First-principles data

| Formula | Space group | Method | Volume per atom [Å³ per atom] |
|---|---|---|---|
| Y$_{2}$TlPb$_{3}$ | Cmmm | DFT (r2SCAN) | 27.9 |